DFT results

[SevenNet-l3i5 (machine-learned potential)] AgAuSn in No. 216, (110) facet, 6.8 Å film: surface energy σ = 0.52 J m-2
[PBEsol] SrZn2AlSi in No. 107, (100) facet, 10.6 Å film: surface energy σ = 1.00 J m-2
[HSE06] TaCrN in No. 157, (10-10) facet, 8.7 Å film (remark: doubtful: it includes the strain energy of another functional's geometry): surface energy σ = 0.99 J m-2
[MEAM (force field)] VNi8 in No. 139, (110) facet, 10.4 Å film: surface energy σ = 2.15 J m-2
[HSE06] TiV in No. 129, (001) facet, 6.4 Å film (remark: doubtful: it includes the strain energy of another functional's geometry): surface energy σ = 1.41 J m-2
[PET-MAD-S 1.6 (machine-learned potential)] V2GaC in No. 166, (11-20) facet, 7.3 Å film: surface energy σ = 2.73 J m-2
[r²SCAN] CuHfNS in No. 166, (11-20) facet, 5.4 Å film: surface energy σ = 1.28 J m-2
[MACE-MPA-0 (machine-learned potential)] MgCuAs in P3m1, (11-20) surface, 6.2 Å film: surface energy σ = 0.63 J m-2
[r²SCAN+SOC] Nb6Mo5Cu in No. 71, (001) facet, 13.5 Å film (remark: doubtful: it includes the strain energy of another functional's geometry): surface energy σ = 2.82 J m-2
[MACE-MPA-0 (machine-learned potential)] IrRhNi2Al4 in No. 166, (11-20) facet, 6.2 Å film: surface energy σ = 1.51 J m-2
[PBEsol] CdHg2SeTe2 in No. 36, (100) facet, 13.5 Å film: surface energy σ = 0.15 J m-2
[r²SCAN+SOC] Sc4PtCu2Al in No. 166, (11-20) facet, 11.5 Å film (remark: doubtful: it includes the strain energy of another functional's geometry): surface energy σ = 1.41 J m-2
[TM] BaPdIn in No. 198, (110) facet, 10.1 Å film (remark: doubtful: it includes the strain energy of another functional's geometry): surface energy σ = 0.71 J m-2
[r²SCAN] MoPt2Si2Ge in No. 26, (010) facet, 9.3 Å film: surface energy σ = 2.55 J m-2
[SevenNet-l3i5 (machine-learned potential)] MgLu2TiO6 in No. 14, (010) facet, 11.1 Å film: surface energy σ = 1.23 J m-2
[LDA] tetragonal double perovskite Cs2AgAuCl6, (100) facet, 14.4 Å film (remark: doubtful: it includes the strain energy of another functional's geometry): surface energy σ = 0.26 J m-2